KBiSSe (R3m) / DFT-LDA / effective mass of electrons 0.19 m0
tetragonal GaZnY2 (P4/mmm, #123) / AM05 (remark: doubtful: it includes the strain energy of another functional's geometry) / formation enthalpy -0.5 eV per atom
tetragonal Zr2MgSi (P4/mmm, #123) / DFT (PBEsol) / (ρλ)_avg over directions 10.04 10⁻¹⁶ Ω m² / (ρλ)_ab 9.708 10⁻¹⁶ Ω m² / bulk resistivity × MFP, c direction 10.77 10⁻¹⁶ Ω m² / isotropic Poisson ratio (VRH) 0.297 / vL (polycrystal) 5.673 km s⁻¹ / vt (polycrystal) 3.048 km s⁻¹
orthorhombic MgCN2 (magnesium cyanamide) (Pnma, #62), under 6 GPa pressure / r2SCAN meta-GGA / wavenumber of the lowest-lying optical phonon at the Brillouin zone centre (negative if imaginary) 116.6 cm^-1 / average κL at room temperature 21.77 W/(m·K) / isotropic average of the lattice thermal conductivity tensor at room temperature in the absence of isotopic disorder 22.65 W/(m·K)
Pt2AgZn (P4/mmm), at 6 GPa / SOGGA / volume per atom 14 Å³ per atom
orthorhombic CoYLa (Immm, #71), under 8 GPa pressure / AM05 / volume per atom 22 Å³ per atom
rhombohedral Pb5STe4 (R3m, #160) / DFT (PBEsol) (remark: doubtful: the gap is so narrow that the bands may be inverted) / harmonic mean of the directional hole effective masses 0.652 m0
tetragonal In3Pd2Rh (P4/mmm, #123) / r2SCAN meta-GGA / cell parameter a 3.200 Å / cell parameter along the c axis 10.02 Å / D_calc 10.68 g cm⁻³ / mean nearest-neighbour (NN) spacing 2.805 Å